Computed values

HSE06 with spin-orbit coupling gives Ba2TiPoO6 (Fm-3m) an excess of the least direct gap over the band gap by HSE06 with spin-orbit coupling of 0.00 eV and a narrowing of HSE06's band gap by spin-orbit coupling of 0.79 eV.
HSE06 with spin-orbit coupling predicts that Bi₂MgTe₄ (R3̄m) has an excess of the least direct gap over the band gap by HSE06 with spin-orbit coupling of 0.00 eV and a narrowing of HSE06's band gap by spin-orbit coupling of 0.88 eV.
HSE06 with spin-orbit coupling predicts that RbCuAu2Te2 (Cmme) has an excess of the least direct gap over the band gap by HSE06 with spin-orbit coupling of 0.49 eV and a narrowing of HSE06's band gap by spin-orbit coupling of 0.14 eV.
HSE06 with spin-orbit coupling predicts that Lu₂CCl₂ (R3̄m) has an excess of the least direct gap over the band gap by HSE06 with spin-orbit coupling of 0.13 eV and a narrowing of HSE06's band gap by spin-orbit coupling of 0.01 eV.
HSE06 with spin-orbit coupling gives BaHgO₂ (R3̄m) an excess of the least direct gap over the band gap by HSE06 with spin-orbit coupling of 0.00 eV and a narrowing of HSE06's band gap by spin-orbit coupling of 0.07 eV.
HSE06 with spin-orbit coupling gives SrAgAs (P6₃/mmc) an excess of the least direct gap over the band gap by HSE06 with spin-orbit coupling of 0.00 eV and a narrowing of HSE06's band gap by spin-orbit coupling of 0.07 eV.
HSE06 with spin-orbit coupling predicts that CsBiS2 (R-3m) has an excess of the least direct gap over the band gap by HSE06 with spin-orbit coupling of 0.40 eV and a narrowing of HSE06's band gap by spin-orbit coupling of 0.55 eV.
HSE06 with spin-orbit coupling predicts that BaNiP2 (Cmcm) has an excess of the least direct gap over the band gap by HSE06 with spin-orbit coupling of 0.43 eV and a narrowing of HSE06's band gap by spin-orbit coupling of 0.00 eV.
HSE06 with spin-orbit coupling predicts that LuBiO₃ (P2₁/m) has an excess of the least direct gap over the band gap by HSE06 with spin-orbit coupling of 0.07 eV and a narrowing of HSE06's band gap by spin-orbit coupling of 0.35 eV.
HSE06 with spin-orbit coupling predicts that TlLuS2 (R-3m) has an excess of the least direct gap over the band gap by HSE06 with spin-orbit coupling of 1.55 eV and a narrowing of HSE06's band gap by spin-orbit coupling of 0.15 eV.
HSE06 with spin-orbit coupling gives RbAuTe (Pmma) an excess of the least direct gap over the band gap by HSE06 with spin-orbit coupling of 0.00 eV and a narrowing of HSE06's band gap by spin-orbit coupling of 0.13 eV.
HSE06 with spin-orbit coupling gives Cs₂RbAg₃Sb₂ (R3̄m) an excess of the least direct gap over the band gap by HSE06 with spin-orbit coupling of 0.24 eV and a narrowing of HSE06's band gap by spin-orbit coupling of 0.03 eV.
HSE06 with spin-orbit coupling predicts that Cs2K3AgAs2 (C2221) has an excess of the least direct gap over the band gap by HSE06 with spin-orbit coupling of 0.10 eV and a narrowing of HSE06's band gap by spin-orbit coupling of 0.01 eV.
HSE06 with spin-orbit coupling predicts that Li₄Mg₂P₂Te (P3m1) has an excess of the least direct gap over the band gap by HSE06 with spin-orbit coupling of 0.75 eV and a narrowing of HSE06's band gap by spin-orbit coupling of 0.12 eV.
HSE06 with spin-orbit coupling gives ordered Sr₀.₅Ca₀.₅S (P4/mmm) an excess of the least direct gap over the band gap by HSE06 with spin-orbit coupling of 0.00 eV and a narrowing of HSE06's band gap by spin-orbit coupling of 0.04 eV.
HSE06 with spin-orbit coupling predicts that K₂NiP₂ (Cmcm) has an excess of the least direct gap over the band gap by HSE06 with spin-orbit coupling of 0.02 eV and a narrowing of HSE06's band gap by spin-orbit coupling of 0.00 eV.
HSE06 with spin-orbit coupling predicts that Cs₂NiSb₂ (Cmcm) has an excess of the least direct gap over the band gap by HSE06 with spin-orbit coupling of 0.12 eV and a narrowing of HSE06's band gap by spin-orbit coupling of 0.04 eV.
HSE06 with spin-orbit coupling predicts that Cu2SiSe3 (Cc) has an excess of the least direct gap over the band gap by HSE06 with spin-orbit coupling of 0.00 eV and a narrowing of HSE06's band gap by spin-orbit coupling of 0.04 eV.
HSE06 with spin-orbit coupling predicts that Li₂MgSnS₄ (P4₁22) has an excess of the least direct gap over the band gap by HSE06 with spin-orbit coupling of 0.19 eV and a narrowing of HSE06's band gap by spin-orbit coupling of 0.00 eV.
HSE06 with spin-orbit coupling gives α-ZrNI (Pmmn) an excess of the least direct gap over the band gap by HSE06 with spin-orbit coupling of 0.00 eV and a narrowing of HSE06's band gap by spin-orbit coupling of 0.17 eV.
HSE06 with spin-orbit coupling predicts that CaPbF₄ (I4₁/amd) has an excess of the least direct gap over the band gap by HSE06 with spin-orbit coupling of 0.21 eV and a narrowing of HSE06's band gap by spin-orbit coupling of 0.42 eV.
HSE06 with spin-orbit coupling predicts that tetragonal LaBiOS₂ has an excess of the least direct gap over the band gap by HSE06 with spin-orbit coupling of 0.00 eV and a narrowing of HSE06's band gap by spin-orbit coupling of 0.58 eV.
HSE06 with spin-orbit coupling gives LiAlS2 (Pna21) an excess of the least direct gap over the band gap by HSE06 with spin-orbit coupling of 0.06 eV and a narrowing of HSE06's band gap by spin-orbit coupling of 0.03 eV.
HSE06 with spin-orbit coupling predicts that LiAuS (Fddd) has an excess of the least direct gap over the band gap by HSE06 with spin-orbit coupling of 0.00 eV and a narrowing of HSE06's band gap by spin-orbit coupling of 0.33 eV.